Calculated properties

CH3CH(CH3)OH* → CH3CH(CH2)OH* + H* on ethylbenzene-precovered Ru(0001) (1.3 molecules/nm²), 1.59 nm² cell, PhEt: ethylbenzene
functional: r2SCAN+rVV10//rev-vdW-DF2
remark: the same calculation in rev-vdW-DF2 missed its lab check on clean surfaces' barriers; any barrier to entering the layer is left out
energy of the transition state relative to the gas-phase reactant: -0.24 eV

the reaction RhCp(CO)2* → RhCp(CO)* + CO* on Rh(211) precovered with 1.7 (Cp) per nm², 1.78 nm² cell
functional: optB88-vdW//rev-vdW-DF2
remark: the same calculation in rev-vdW-DF2 missed its lab check on clean surfaces' barriers; the layer rearranges into a higher form than its reference, and a lower one may exist; the search may have missed a lower arrangement of the layer
energy of the transition state relative to the gas-phase reactant: -3.85 eV
energy of the transition state less that on the clean surface, both relative to the gas: 0.63 eV

CH3OH* → CH2OH* + H* on Mo(110) precovered with 10.7 O/nm², periodic surface cell of 1.12 square nanometres
functional: rev-vdW-DF2
remark: this method missed its lab check on clean surfaces' barriers; the layer has a lower arrangement that the search missed; any barrier to entering the layer is left out
energy of the transition state relative to the gas-phase reactant: 0.13 eV

the reaction IrCp(CO)2* → Ir(CO)2* + (Cp)* on Ir(111) precovered with 5.0 O per nm², 1.61 nm² cell
functional: r2SCAN+rVV10//rev-vdW-DF2
remark: the same calculation in rev-vdW-DF2 missed its lab check on clean surfaces' barriers; DFT didn't follow the whole path
energy of the transition state relative to the gas-phase reactant: -3.04 eV
energy of the transition state less that on the clean surface, both relative to the gas: 0.64 eV